Computed values

| Compound | System | Theory | Remark | net per-cycle Cu growth at 100 °C [atoms/nm²] | net per-cycle Cu growth at 200 °C [atoms/nm²] | net per-cycle Cu growth at 300 °C [atoms/nm²] | net per-cycle Cu growth at 400 °C [atoms/nm²] |
|---|---|---|---|---|---|---|---|
| thermal ALD of Cu on Cu(111) from Cu(acac)2, then HCOOH | doses: 10 Pa for 2 s then 100 Pa for 10 s, with 5 s purges, acac: acetylacetonate | a mean-field microkinetic model on RPBE//rev-vdW-DF2 (worse than guessing on published processes) | this model missed its lab check; the precursor already loosens a ligand as it lands; the model has no sink for the precursor's carbon, so any that stays limits growth; no growth of Cu; that may be false, as this functional puts deposition too far uphill | 0.00 | 0.00 | 0.00 | 0.00 |